Simulation summary

1. ordered Cs$_{0.25}$K$_{0.75}$Cl in Pm$\bar{3}$m, -0.8% (001) biaxial strain: DFT (PBE) crystallographic density D$_{x}$ 2.279 g/cc, mean distance to the closest neighbouring atom 3.281 Å, min. Cl–1NN distance 3.281 Å, longest center-to-vertex distance in the Cl coordination polyhedron 3.317 Å, ε$_{zz}$ (z normal to the (001) plane) 0.286 %
2. Ta$_{5}$MoN$_{6}$ in P$\bar{6}$m2: DFT (r2SCAN) atomic volume 10.7 A^3/atom
3. sphalerite-type CdSe: DFT (PBE) reciprocal of the direction-averaged inverse hole effective mass 0.150 mₑ; vs experimental value: CdSe (P63mc): hole mass = 0.6 m_e
4. ZrNb4CrN6 in P3m1: DFT (PBE) magnetic moment per atom 0.18 μ_B/atom